{"compound": "a-HfO₂ functionalized with OH at 6.7 groups/nm²", "system": "surface Hf atom (bonded to 7 O, and to F of the adsorbate; 1.6 Å below the adsorbate-free surface's top heavy atom) beside intact adsorbed SiF2, adsorbate coverage of 0.84 per nm²", "method": "HSE06 ΔSCF on r2SCAN+rVV10 geometries", "remark": "its lab check passed, but had no case like this; one small patch, and a learned potential made the glass; its calibration, in a metal, may not carry over; less sure for a transition metal in a compound", "core-level Hf 4f7/2 binding energy (from the vacuum level of the adsorbate-free surface, calibrated to one measured line) [eV]": 21.54}
{"compound": "molybdenum mononitride", "space_group": "Pnma, #62", "system": "Ge diffusing by the vacancy mechanism, replacing molybdenum, paired with a molybdenum vacancy, axes b < c < a, rich limits from the pure elements or spontaneous vacancy formation, competing compounds not considered", "method": "RPBE on r2SCAN geometries", "remark": "the same calculation in r2SCAN missed its lab check; the perfect host can distort, which makes this less sure; a structure wasn't relaxed in its final electronic state; diffusion in real samples may be far faster", "activation energy of diffusion with equilibrium vacancies (Mo-rich) [eV]": 2.34, "activation energy of diffusion with equilibrium vacancies (N-rich) [eV]": 1.90}
{"compound": "amorphous In-Ga oxide (In:Ga = 1:5)", "system": "Ga atom (bonded to 4 O; 3.55 Å from the defect) at an O vacancy (charge +2; the missing O was bonded to 3 Ga; nearest metals Ga at 2.2 Å, Ga at 2.6 Å, Ga at 2.9 Å, Ga at 3.1 Å and Ga at 3.1 Å)", "method": "DFT-r2SCAN", "remark": "such values missed their lab check; a learned potential made the glass", "quadrupole coupling C_Q of ⁷¹Ga [MHz]": -22.3, "field-gradient asymmetry η": 0.72}
{"compound": "gaseous In(vinyl)3", "system": "name: trivinylindium", "method": "binary-encounter-Bethe (BEB) theory on G0W0 levels//ωB97X-D3(BJ)", "remark": "not checked against measurements", "total electron-impact ionization cross section at 70 eV [Å²]": 20.5, "total electron-impact ionization cross section at 100 eV [Å²]": 19.9, "total electron-impact ionization cross section at 200 eV [Å²]": 15.8, "total electron-impact ionization cross section at 500 eV [Å²]": 9.35, "total electron-impact ionization cross section at 1000 eV [Å²]": 5.70}
{"compound": "amorphous mixed oxide of indium, gallium and zinc in the atomic proportions 1:3:2", "system": "Ga atom (bonded to 4 O; 3.71 Å from the defect) at an O vacancy (charge 0; the missing O was bonded to 2 In and 2 Zn; nearest metals Zn at 1.4 Å, In at 1.8 Å, Zn at 2.3 Å, In at 3.1 Å and Zn at 3.2 Å)", "method": "DFT-r2SCAN", "remark": "not checked against measurements; a learned potential made the glass; with the core hole its sign may differ", "initial-state Ga 1s binding-energy shift (relative to its element's mean in the defect-free film) [eV]": -0.37, "initial-state Ga 1s binding-energy shift (relative to the same atom without the defect) [eV]": -0.16}
{"compound": "Al₃Ru₂", "space_group": "I4/mmm, #139", "system": "free-standing (101) slab, 1.86 nm thick,, 31-layer slab, Al-terminated on both sides, outermost Al–Al interlayer spacing 0.58 Å before relaxation", "method": "DFT-r2SCAN", "remark": "not checked against measurements", "excess energy over the bulk crystal (0 K, surplus atoms referred to Al metal) [eV/atom]": 0.165, "excess energy per nominal surface area (0 K, surplus atoms referred to Al metal) [J/m²]": 1.82}
{"compound": "bare a-Al₂O₃", "system": "one impact of a neutral 35 eV Ar atom, normal-incidence trajectory aimed 0.1 Å off the highest atom (O), 0.10 Å from O at the top and 1.49 Å from Al at depth 0.5 Å below the top, slab at 0 K, depths from the highest host atom, positive downward", "method": "r2SCAN molecular dynamics", "remark": "one trajectory, not a mean; a learned potential made the glass", "distance from the projectile to its nearest atom (at 1 fs) [Å]": 3.32, "distance from the projectile to its nearest atom (at 6 fs) [Å]": 2.67, "distance from the projectile to its nearest atom (at 11 fs) [Å]": 2.05, "distance from the projectile to its nearest atom (at 17.2 fs) [Å]": 1.52, "distance from the projectile to its nearest atom (at 19.5 fs) [Å]": 1.49, "distance from the projectile to its nearest atom (at 25.8 fs) [Å]": 1.87}
{"compound": "HZO", "space_group": "Pc, #7", "system": "Sc replacing Hf neighboring F replacing O, polar orthorhombic phase, Hf and Zr in alternate (001) planes, charge -1, spin 1/2, on the O site with 2 Hf and 1 Zr at a mean 2.11 Å, about C1 symmetry, nucleus: O with 2 Hf at 2.03 to 2.16 Å and 1 Zr at 2.12 Å, 3.51 Å from the atom with the most spin", "method": "r2SCAN on HSE06 geometries", "remark": "in a test radical the isotropic part was over 25% off the all-electron value", "isotropic ¹⁷O hyperfine coupling a [MHz]": -23.1, "axial ¹⁷O hyperfine coupling b (A∥ = a + 2b) [MHz]": -3.41}
{"compound": "Pd_4 cluster on the clean RuO₂(110) surface", "system": "best structure from the search, no reaction with the substrate", "method": "r2SCAN+rVV10", "remark": "this method missed its lab check; the slab's magnetism may be an artefact", "binding energy per atom against isolated adatoms (positive if bound) [eV]": 0.70, "energy to detach one atom as an isolated adatom [eV]": 1.16, "binding energy per atom against free atoms (positive if bound) [eV]": 3.31, "energy to split into adsorbed clusters of 2 and 2 atoms [eV]": 1.60}
{"compound": "CCCC(ads) → CCC(ads) + C(ads) on mixed-terminated (Al/Ru) RuAl(110)", "method": "optB88-vdW//rev-vdW-DF2", "remark": "not checked against measurements", "reaction energy (each species adsorbed separately) [eV]": -0.06}
{"compound": "polar orthorhombic (Pca21) Hf0.5Zr0.5O2 with Er on 6.25% of the cation sites and compensating vacancies on 1.56% of the O sites", "system": "clamped to the polar phase's (111) plane at 0% biaxial strain, in its own lowest orientation, one quasi-random Hf15Zr15Er2O63 cell", "method": "r2SCAN+rVV10", "remark": "not checked against measurements; 4f levels left out", "computed band gap (counting any defect levels) [eV]": 3.78}
{"compound": "amorphous In-Ga-O with In:Ga = 2:1", "system": "O atom (bonded to 3 In and 1 Ga; 2.68 Å from the defect) at an O vacancy holding one H (charge -1; as H on metal; the missing O was bonded to 2 In and 1 Ga; nearest metals Ga at 1.6 Å, In at 1.9 Å, In at 2.4 Å, In at 3.1 Å and Ga at 3.1 Å)", "method": "DFT-r2SCAN", "remark": "not checked against measurements; a learned potential made the glass; metals trap two of the electrons, and in HSE06 such forms are almost never as stable as charge +1; without the cell's charged background, about 0.2 eV higher per unit of positive charge; with the core hole its sign may differ", "initial-state O 1s binding-energy shift (relative to its element's mean in the defect-free film) [eV]": 0.18, "initial-state O 1s binding-energy shift (relative to the same atom without the defect) [eV]": 0.00}
{"compound": "amorphous Ga-Zn-O with Ga:Zn = 2:1", "system": "O atom (neighbours Ga at 1.84 Å (which has 4 O), Zn at 1.95 Å (4 O), Ga at 1.96 Å (5 O)), quenched sample no. 8, free of defects, convolved with a 1 eV broadening function, energies calibrated on the observed peak of ZnO", "method": "r2SCAN with half a core hole", "remark": "not checked against measurements; a learned potential made the glass", "peak cross-section of the O K-edge absorption (1st of 2 peaks) [Mb]": 1.06, "peak cross-section of the O K-edge absorption (2nd of 2 peaks) [Mb]": 0.89}
{"compound": "Si vacancy near the interface of nitrided SiO2 on Si0.75Ge0.25(110) strained to Si", "system": "8.5 Å into Si₀.₇₅Ge₀.₂₅ from interface no. 1, site having 3 Ge and 1 Si atoms as bonding partners", "method": "DFT-HSE06", "remark": "one site in one model; this method missed its lab check", "isotropic Si-29 hyperfine coupling of the atom with the most spin (charge state -3) [MHz]": -525.8}
{"compound": "beta-Ga2O3", "space_group": "C2/m", "system": "N on O's site next to interstitial Ga, in its lowest form at each charge", "method": "DFT-HSE06", "remark": "its two charges lie on unlike sites or axes; a charge isn't stable at this strain; not checked against measurements", "transition level above the valence band top at a hydrostatic volume change of +1.5% (+2/0) [eV]": 4.103, "transition level above the valence band top at +2% biaxial strain in the (001) plane (+2/0) [eV]": 3.993, "transition level above the valence band top at +1% strain under uniaxial stress along [100] (+2/0) [eV]": 4.169}
{"compound": "subsurface interstitial B under the Sc-terminated ScSi(010) surface", "system": "axes c < a < b, 1.7 B atoms/nm², most stable site up to 2.15 Å deep", "method": "RPBE on rescaled rev-vdW-DF2 geometries", "remark": "the same calculation in rev-vdW-DF2 missed its lab check on pure metals; run without spin, though it may be magnetic; metastable, as a structure with a displaced host atom lies over 1 eV lower", "absorption energy (B taken from gaseous BH3 minus 3/2 H2, negative if exothermic) [eV]": 0.88, "energy relative to B on the surface [eV]": 0.11}
{"compound": "wurtzite AlN", "space_group": "P63mc", "system": "interstitial N, net spin 1 μB at charge 0 and 0 μB at charge -1", "method": "DD-r2SCAN + one-dimensional multiphonon theory with HSE06 coupling", "remark": "from an extrapolated curve; other routes probably dominate; such values missed their lab check badly, and real capture can be far faster", "direct multiphonon capture cross-section at 300 K (hole capture at charge -1) [cm²]": 1.9e-22}
{"compound": "monolayer of WSe2", "system": "one impact of a neutral 50 eV Ar atom, incident along the normal, on a line that passes 1.12 Å from Se at the top and 1.16 Å from W 1.7 Å below the top, slab at 0 K", "method": "r2SCAN molecular dynamics", "remark": "not checked against measurements; a longer run might end differently; one trajectory, not a mean", "number of the slab's bonds left broken (between the atoms that remain, after relaxing)": 5, "number of new bonds in the slab (between the atoms that remain, after relaxing)": 3}
{"compound": "Si–N bond scission by aqueous HF/H₃PO₄ in the SiN_x model cluster Si(NH₂)(OH)₂-N(SiH₃)₂", "system": "with 3 extra water molecules treated explicitly, 1 mol L⁻¹ preassembled etchant, via an associative pathway", "method": "ωB97M-V/C-PCM//B3LYP-D4", "remark": "this method missed its lab check; the change with temperature is unreliable; probably overstates the barrier, as another protonated group would leave first; ωB97M-V's Si-N barriers are far below those from measured etch rates", "log10 of the Eyring rate per bond in s⁻¹ (80 °C, 1 mol/L of preassociated etchant)": 8.4, "log10 of the Eyring rate per bond in s⁻¹ (160 °C, 1 mol/L of preassociated etchant)": 8.5}
{"compound": "wurtzite ZnO with Sc on 12.5% of the cation sites and compensating vacancies on 6.25% of the cation sites", "system": "stress-free, one quasi-random Zn39Sc6O48 cell, uniform polarization reversal through the layered hexagonal structure", "method": "r2SCAN+rVV10", "remark": "not checked against measurements", "switching barrier [meV per formula unit]": 42.9, "energy of the reversed state relative to the start, with the dopants left in place [meV per formula unit]": 14.2}
{"compound": "SrO-terminated (001) surface of tetragonal SrTiO₃, bare before adsorbing 7.4 HF per nm²", "system": "surface unit cell of 1.21 nm²", "method": "RPBE//r2SCAN+rVV10", "remark": "a rebuilt layer, which a real surface needn't reach", "shift of the vacuum level from the unmodified surface (against the potential deep in the slab) [eV]": 2.50}
{"compound": "amorphous In-Zn-O with In:Zn = 1:2", "system": "Zn atom (bonded to 4 O; 2.46 Å from the defect) at interstitial H (charge +1; as a hydroxyl; nearest metals Zn at 2.4 Å, Zn at 2.4 Å, Zn at 2.5 Å, Zn at 2.6 Å and In at 2.6 Å)", "method": "HSE06 on r2SCAN geometries", "remark": "such values missed their lab check; a learned potential made the glass", "quadrupole coupling C_Q of ⁶⁷Zn [MHz]": -22.3}
{"compound": "amorphous Ga-Zn oxide (Ga:Zn = 1:2)", "system": "Ga atom (neighbours O at 1.84, 1.86 and 1.91 Å; H at 1.58 Å; nearest metal Zn at 2.96 Å; 1.58 Å from the defect) at an O vacancy holding one H (charge +1; as H on metal; the missing O was bonded to 1 Ga and 3 Zn; nearest metals Ga at 1.7 Å, Zn at 2.2 Å, Zn at 2.3 Å, Zn at 2.6 Å and Zn at 3.4 Å)", "method": "HSE06 on r2SCAN geometries", "remark": "such values missed their lab check; a learned potential made the glass; the sign means little, as η is near 1", "quadrupole coupling C_Q of ⁷¹Ga [MHz]": 19.0, "field-gradient asymmetry η": 0.96}
{"compound": "amorphous mixed oxide of indium, gallium and zinc in the atomic proportions 1:3:6", "system": "O atom (bonded to 1 Ga and 3 Zn; 3.58 Å from the defect) at interstitial H (charge +1; as a hydroxyl; nearest metals Zn at 2.5 Å, Ga at 2.7 Å, In at 2.8 Å, Zn at 3.0 Å and Zn at 3.1 Å)", "method": "DFT-r2SCAN", "remark": "such values missed their lab check; a learned potential made the glass; the sign means little, as η is near 1", "quadrupole coupling C_Q of ¹⁷O [MHz]": -2.79, "field-gradient asymmetry η": 0.97}